First-principles data

## H loss from Si<sub>3</sub>H<sub>8</sub>* to give SiH<sub>3</sub>SiH<sub>2</sub>SiH<sub>2</sub>* and H* on the Si-terminated (110) facet of Mo<sub>3</sub>Si already carrying 17.0 O adatoms per nm², slab cell with a surface area of 1.35 nm²
harmonic transition-state theory on optB88-vdW//rev-vdW-DF2 results
remark: the same calculation in rev-vdW-DF2 missed its lab check on clean surfaces' barriers; the surface itself rearranges; the layer rearranges into a lower form than its reference; an adsorbed state may be short-lived; it may split as it lands; the layer has a lower arrangement that the search missed; counts from the reactant's rearranged layer; the top may be too high, as its layer is in a higher form than the reactant's; the search may have missed a lower arrangement of the layer; may include a further rebuilding of the surface; a lower path, on which other bonds change too, may exist
decadic logarithm of the forward rate coefficient in s⁻¹ at 200 °C: 0.1
decadic logarithm of the forward rate coefficient in s⁻¹ at 300 °C: 2.3
decadic logarithm of the forward rate coefficient in s⁻¹ at 400 °C: 3.8

## surface reaction CH<sub>3</sub>CH<sub>2</sub>CH_ads → CH<sub>3</sub>CH<sub>2</sub>C_ads + H_ads on tetragonal MoSi<sub>2</sub>(110) terminated by both Mo and Si atoms
harmonic transition-state theory on RPBE//rev-vdW-DF2 results
decadic logarithm of the forward rate coefficient in s⁻¹ at 200 °C: 12.4
decadic logarithm of the forward rate coefficient in s⁻¹ at 300 °C: 12.6
decadic logarithm of the forward rate coefficient in s⁻¹ at 400 °C: 12.8
base-10 logarithm of the per-site reverse rate constant in s⁻¹ at 300 °C and unit coverages: 6.6

## reaction NiCp(NO)* → Ni(cyclo[CCHCHCHCH])(NO)* + H* on Si-terminated NiSi2(111) precovered with 7.8 H per nm², slab cell with a surface area of 1.15 nm²
harmonic transition-state theory on RPBE//rev-vdW-DF2 results
remark: the layer rearranges into a higher form than its reference, and a lower one may exist; the surface itself rearranges; may be too fast, as any rise to the separated fragments isn't counted; the reactant is unbound in this method, so this means little
decadic logarithm of the forward rate coefficient in s⁻¹ at 200 °C: -3.1
decadic logarithm of the forward rate coefficient in s⁻¹ at 300 °C: -0.3
decadic logarithm of the forward rate coefficient in s⁻¹ at 400 °C: 1.6

## the reaction MoO2F2* → MoOF2* + O* on Mo(110) precovered with 3.6 C2H5 per nm², 1.12 nm² cell
harmonic transition-state theory on r2SCAN+rVV10//rev-vdW-DF2 results
remark: the same calculation in rev-vdW-DF2 missed its lab check on clean surfaces' barriers; the layer rearranges into a higher form than its reference, and a lower one may exist; may be too fast, as any rise to the separated fragments isn't counted
decadic logarithm of the forward rate coefficient in s⁻¹ at 200 °C: 10.2
decadic logarithm of the forward rate coefficient in s⁻¹ at 300 °C: 10.7
decadic logarithm of the forward rate coefficient in s⁻¹ at 400 °C: 11.0
log10 γ (reaction probability per gas-phase collision with the surface, no blocking by the layer, 300 °C): 0.0

## cleavage of CHNH* into HCN* and H* on Al/Cu-terminated η2-CuAl(001) (setting with b shortest and a longest)
harmonic transition-state theory on RPBE//rev-vdW-DF2 results
decadic logarithm of the forward rate coefficient in s⁻¹ at 200 °C: -3.7
decadic logarithm of the forward rate coefficient in s⁻¹ at 300 °C: -0.7
decadic logarithm of the forward rate coefficient in s⁻¹ at 400 °C: 1.4
base-10 logarithm of the per-site reverse rate constant in s⁻¹ at 300 °C and unit coverages: 3.5

## the reaction Zn(acac)* → Zn* + acac* on Pt(111), acac: acetylacetonate
harmonic transition-state theory on r2SCAN+rVV10//rev-vdW-DF2 results
remark: the same calculation in rev-vdW-DF2 missed its lab check on barriers
decadic logarithm of the forward rate coefficient in s⁻¹ at 200 °C: 0.6
decadic logarithm of the forward rate coefficient in s⁻¹ at 300 °C: 2.8
decadic logarithm of the forward rate coefficient in s⁻¹ at 400 °C: 4.4
base-10 logarithm of the per-site reverse rate constant in s⁻¹ at 300 °C and unit coverages: 11.0

## SiH<sub>4</sub>* → SiH<sub>3</sub>* + H* on Rh(111) with 2.5 Me-amd per nm², 1.57 nm² cell, Me-amd: N,N'-dimethylacetamidinate
harmonic transition-state theory on r2SCAN+rVV10//rev-vdW-DF2 results
remark: the same calculation in rev-vdW-DF2 missed its lab check on clean surfaces' barriers; it may split as it lands; the path may rise further; only an estimate, as no saddle converged; the slab's lower magnetic state isn't used
decadic logarithm of the forward rate coefficient in s⁻¹ at 200 °C: 10.9
decadic logarithm of the forward rate coefficient in s⁻¹ at 300 °C: 11.0
decadic logarithm of the forward rate coefficient in s⁻¹ at 400 °C: 11.1

## the reaction Ru(C6H6)(chd)* → Ru(cyclo[CH2CHCHCHCHCH])(C6H6)* + H* on Al-terminated RuAl(100) precovered with 4.3 C2H5 per nm², 1.61 nm² cell, chd: 1,3-cyclohexadiene
harmonic transition-state theory on optB88-vdW//rev-vdW-DF2 results
remark: the same calculation in rev-vdW-DF2 missed its lab check on clean surfaces' barriers; may be too fast, as any rise to the separated fragments isn't counted
decadic logarithm of the forward rate coefficient in s⁻¹ at 200 °C: 2.4
decadic logarithm of the forward rate coefficient in s⁻¹ at 300 °C: 4.2
decadic logarithm of the forward rate coefficient in s⁻¹ at 400 °C: 5.4
log10 γ (reaction probability per gas-phase collision with the surface, no blocking by the layer, 300 °C): -7.3

## reaction Co(EtCp)2* → Co(cyclo[C(CHCH3)CHCHCHCH])(EtCp)* + H* on Si-terminated CoSi2(111) precovered with 2.7 N(CH3)2 per nm², slab cell with a surface area of 1.49 nm²
harmonic transition-state theory on r2SCAN+rVV10//rev-vdW-DF2 results
remark: the same calculation in rev-vdW-DF2 missed its lab check on clean surfaces' barriers; may be too fast, as any rise to the separated fragments isn't counted
decadic logarithm of the forward rate coefficient in s⁻¹ at 200 °C: 0.9
decadic logarithm of the forward rate coefficient in s⁻¹ at 300 °C: 3.1
decadic logarithm of the forward rate coefficient in s⁻¹ at 400 °C: 4.6
log10 γ (reaction probability per gas-phase collision with the surface, no blocking by the layer, 300 °C): -3.7

## Ru(dmbd)(CO)<sub>3</sub>* → Ru(CO)<sub>3</sub>* + dmbd* step on a ruthenium(10-15) surface precovered with 5.9 NH per nm², 1.69 nm² cell, dmbd: 2,3-dimethylbutadiene
harmonic transition-state theory on RPBE//rev-vdW-DF2 results
remark: the layer rearranges into a higher form than its reference, and a lower one may exist; an adsorbed state may be short-lived; the search may have missed a lower arrangement of the layer; may be too fast, as any rise to the separated fragments isn't counted
decadic logarithm of the forward rate coefficient in s⁻¹ at 200 °C: 8.7
decadic logarithm of the forward rate coefficient in s⁻¹ at 300 °C: 9.5
decadic logarithm of the forward rate coefficient in s⁻¹ at 400 °C: 10.1

## the reaction AlH(CH3)* → Al(CH3)* + H* on Al-terminated D023-ZrAl3(110)
harmonic transition-state theory on r2SCAN+rVV10//rev-vdW-DF2 results
remark: the same calculation in rev-vdW-DF2 missed its lab check on barriers
decadic logarithm of the forward rate coefficient in s⁻¹ at 200 °C: 10.9
decadic logarithm of the forward rate coefficient in s⁻¹ at 300 °C: 11.4
decadic logarithm of the forward rate coefficient in s⁻¹ at 400 °C: 11.8
base-10 logarithm of the per-site reverse rate constant in s⁻¹ at 300 °C and unit coverages: 11.0

## reaction iPr-dad* → 2 CH3CH(CH3)NCH* on Al-terminated NiAl(100), iPr-dad: 1,4-diisopropyl-1,4-diazabutadiene
harmonic transition-state theory on r2SCAN+rVV10//rev-vdW-DF2 results
remark: the same calculation in rev-vdW-DF2 missed its lab check on barriers
decadic logarithm of the forward rate coefficient in s⁻¹ at 200 °C: 4.2
decadic logarithm of the forward rate coefficient in s⁻¹ at 300 °C: 5.8
decadic logarithm of the forward rate coefficient in s⁻¹ at 400 °C: 7.0
base-10 logarithm of the per-site reverse rate constant in s⁻¹ at 300 °C and unit coverages: -2.9
log₁₀ of the surface reaction probability per collision from the gas phase at 300 °C: 0.0

## reaction SiH3Cl* → SiH2Cl* + H* on Si-terminated PtSi(011) (axes b < a < c) precovered with 3.8 CH3 per nm², slab cell with a surface area of 1.58 nm²
harmonic transition-state theory on optB88-vdW//rev-vdW-DF2 results
remark: the same calculation in rev-vdW-DF2 missed its lab check on clean surfaces' barriers
decadic logarithm of the forward rate coefficient in s⁻¹ at 200 °C: 8.9
decadic logarithm of the forward rate coefficient in s⁻¹ at 300 °C: 9.3
decadic logarithm of the forward rate coefficient in s⁻¹ at 400 °C: 9.6
base-10 logarithm of the per-site reverse rate constant in s⁻¹ at 300 °C and unit coverages: -0.2

## elementary step *CH<sub>3</sub>CH<sub>2</sub>OH → *CH<sub>2</sub>CH<sub>2</sub>OH + *H on Ir(111) in the presence of 1.9 adsorbed MeCp per nm², slab cell with a surface area of 1.61 nm²
harmonic transition-state theory on r2SCAN+rVV10//rev-vdW-DF2 results
remark: the same calculation in rev-vdW-DF2 missed its lab check on clean surfaces' barriers
decadic logarithm of the forward rate coefficient in s⁻¹ at 200 °C: 5.1
decadic logarithm of the forward rate coefficient in s⁻¹ at 300 °C: 6.3
decadic logarithm of the forward rate coefficient in s⁻¹ at 400 °C: 7.1
base-10 logarithm of the per-site reverse rate constant in s⁻¹ at 300 °C and unit coverages: 4.7

## reaction Hf(HN(CH3)2)(N(CH3)2)(NH2)(Cp)* → Hf(N(CH3)2)(NH2)(Cp)* + HN(CH3)2* on Hf/N-terminated HfN(100)
harmonic transition-state theory on RPBE//rev-vdW-DF2 results
remark: the barrier may be far too high, as the path may not begin at the reactant's lowest pose; no saddle, as the path falls straight to the products
decadic logarithm of the forward rate coefficient in s⁻¹ at 200 °C: 12.3
decadic logarithm of the forward rate coefficient in s⁻¹ at 300 °C: 12.5
decadic logarithm of the forward rate coefficient in s⁻¹ at 400 °C: 12.7
base-10 logarithm of the per-site reverse rate constant in s⁻¹ at 300 °C and unit coverages: 2.1

## the reaction CH3CHC* → CH2CHC* + H* on Sc/Si-terminated ScSi(010) (axes c < a < b)
harmonic transition-state theory on rev-vdW-DF2 results
remark: this method missed its lab check on barriers
decadic logarithm of the forward rate coefficient in s⁻¹ at 200 °C: 5.1
decadic logarithm of the forward rate coefficient in s⁻¹ at 300 °C: 6.5
decadic logarithm of the forward rate coefficient in s⁻¹ at 400 °C: 7.5
base-10 logarithm of the per-site reverse rate constant in s⁻¹ at 300 °C and unit coverages: 5.3

## reaction SiCl* + H* → HCl* + Si* on Si-terminated tetragonal WSi2(112) precovered with 14.5 O per nm², slab cell with a surface area of 1.24 nm²
harmonic transition-state theory on rev-vdW-DF2 results
remark: this method missed its lab check on clean surfaces' barriers; the surface itself rearranges; the layer rearranges into a higher form than its reference, and a lower one may exist; the layer rearranges into a lower form than its reference; the layer has a lower arrangement that the search missed; the barrier may be too high, as the path starts above the reactants' lowest state; may include a further rebuilding of the surface; may be too fast, as any rise to the separated fragments isn't counted
200 °C forward rate constant per site at unit coverages, log10(k/s⁻¹): -13.0
300 °C forward rate constant per site at unit coverages, log10(k/s⁻¹): -8.5
400 °C forward rate constant per site at unit coverages, log10(k/s⁻¹): -5.3

## Co(tmeda)Cl<sub>2</sub>* + B* → Co(tmeda)Cl* + BCl* on Co(0001), tmeda: tetramethylethylenediamine
harmonic transition-state theory on rev-vdW-DF2 results
remark: this method missed its lab check on barriers; a bond is so stretched that an adsorbate may be little more than its pieces; the path may not begin at the reactant's pose; only an estimate, as no saddle converged; further bonds break past the saddle
200 °C forward rate constant per site at unit coverages, log10(k/s⁻¹): 2.8
300 °C forward rate constant per site at unit coverages, log10(k/s⁻¹): 4.6
400 °C forward rate constant per site at unit coverages, log10(k/s⁻¹): 5.9

## reaction Hf(CH3O)(MeCp)(CH3)* → Hf(CH3O)(CH3)* + (MeCp)* on Si-terminated HfSi(210) (axes b < c < a)
harmonic transition-state theory on RPBE//rev-vdW-DF2 results
remark: the barrier may be too low, as DFT didn't follow the whole path; a much lower path may exist
decadic logarithm of the forward rate coefficient in s⁻¹ at 200 °C: -4.1
decadic logarithm of the forward rate coefficient in s⁻¹ at 300 °C: -1.0
decadic logarithm of the forward rate coefficient in s⁻¹ at 400 °C: 1.2
base-10 logarithm of the per-site reverse rate constant in s⁻¹ at 300 °C and unit coverages: 7.1

## reaction Cu(CH3CH(CH2)CH3)* → Cu(CH3C(CH2)CH3)* + H* on Al/Cu-terminated θ-CuAl2(101)
harmonic transition-state theory on optB88-vdW//rev-vdW-DF2 results
remark: the same calculation in rev-vdW-DF2 missed its lab check on barriers; a bond is so stretched that an adsorbate may be little more than its pieces
decadic logarithm of the forward rate coefficient in s⁻¹ at 200 °C: 4.9
decadic logarithm of the forward rate coefficient in s⁻¹ at 300 °C: 6.3
decadic logarithm of the forward rate coefficient in s⁻¹ at 400 °C: 7.3

## the reaction SiI3N(CH3)2* → SiI2N(CH3)2* + I* on Si-terminated ZrSi2(021) (axes c < a < b)
harmonic transition-state theory on r2SCAN+rVV10//rev-vdW-DF2 results
remark: the same calculation in rev-vdW-DF2 missed its lab check on barriers
decadic logarithm of the forward rate coefficient in s⁻¹ at 200 °C: 11.2
decadic logarithm of the forward rate coefficient in s⁻¹ at 300 °C: 11.4
decadic logarithm of the forward rate coefficient in s⁻¹ at 400 °C: 11.5
base-10 logarithm of the per-site reverse rate constant in s⁻¹ at 300 °C and unit coverages: -4.2
log₁₀ of the surface reaction probability per collision from the gas phase at 300 °C: 0.0

## reaction SiI* + H* → HI* + Si* on Si/Ti-terminated Ti5Si3(0001)
harmonic transition-state theory on r2SCAN+rVV10//rev-vdW-DF2 results
remark: the same calculation in rev-vdW-DF2 missed its lab check on barriers; run without spin, with rev-vdW-DF2's change with spin added; the program warned about an electronic state; a much lower path may exist; the path's real top is probably higher; only an estimate, as no saddle converged
200 °C forward rate constant per site at unit coverages, log10(k/s⁻¹): -15.0
300 °C forward rate constant per site at unit coverages, log10(k/s⁻¹): -9.8
400 °C forward rate constant per site at unit coverages, log10(k/s⁻¹): -6.2
base-10 logarithm of the per-site reverse rate constant in s⁻¹ at 300 °C and unit coverages: 8.8

## decomposition of adsorbed SiHCl<sub>3</sub> to adsorbed SiHCl<sub>2</sub> and adsorbed Cl on silicon-terminated C54 TiSi<sub>2</sub>(111) with 5.9 preadsorbed iodine atoms per square nanometer, slab cell with a surface area of 1.36 nm²
harmonic transition-state theory on optB88-vdW//rev-vdW-DF2 results
remark: the same calculation in rev-vdW-DF2 missed its lab check on clean surfaces' barriers; the layer has a lower arrangement that the search missed; the surface itself rearranges; only an estimate, as no saddle converged
decadic logarithm of the forward rate coefficient in s⁻¹ at 200 °C: -8.4
decadic logarithm of the forward rate coefficient in s⁻¹ at 300 °C: -4.9
decadic logarithm of the forward rate coefficient in s⁻¹ at 400 °C: -2.5
log10 γ (reaction probability per gas-phase collision with the surface, no blocking by the layer, 300 °C): -16.7

## the reaction Ta((CH3)3CNH2)(NH)* → Ta(NH)* + (CH3)3CNH2* on N-terminated ε-TaN(10-11)
harmonic transition-state theory on rev-vdW-DF2 results
remark: this method missed its lab check on barriers
decadic logarithm of the forward rate coefficient in s⁻¹ at 200 °C: 0.9
decadic logarithm of the forward rate coefficient in s⁻¹ at 300 °C: 3.2
decadic logarithm of the forward rate coefficient in s⁻¹ at 400 °C: 4.7
base-10 logarithm of the per-site reverse rate constant in s⁻¹ at 300 °C and unit coverages: 1.4

## reaction Co(acac)3* → Co(CH3C(O)CHC(CH2)O)(acac)2* + H* on Co/Si-terminated CoSi(100) precovered with 14.1 Si per nm², 1.56 nm² cell, acac: acetylacetonate
harmonic transition-state theory on optB88-vdW//rev-vdW-DF2 results
remark: the same calculation in rev-vdW-DF2 missed its lab check on clean surfaces' barriers; the surface itself rearranges; may be too fast, as any rise to the separated fragments isn't counted
decadic logarithm of the forward rate coefficient in s⁻¹ at 200 °C: 3.7
decadic logarithm of the forward rate coefficient in s⁻¹ at 300 °C: 5.5
decadic logarithm of the forward rate coefficient in s⁻¹ at 400 °C: 6.8
log₁₀ of the surface reaction probability per collision from the gas phase at 300 °C: -5.4

## reaction SiH4* → SiH3* + H* on Si-terminated MnP-type RhSi(011) (axes b < a < c) precovered with 4.4 CH2CHCH2 per nm², slab cell with a surface area of 1.58 nm²
harmonic transition-state theory on RPBE//rev-vdW-DF2 results
remark: the saddle has no imaginary mode on a rigid slab; the saddle is mainly another motion than the bond's breaking
decadic logarithm of the forward rate coefficient in s⁻¹ at 200 °C: -5.5
decadic logarithm of the forward rate coefficient in s⁻¹ at 300 °C: -2.7
decadic logarithm of the forward rate coefficient in s⁻¹ at 400 °C: -0.8
base-10 logarithm of the per-site reverse rate constant in s⁻¹ at 300 °C and unit coverages: -0.3
log10 γ (reaction probability per gas-phase collision with the surface, no blocking by the layer, 300 °C): -17.6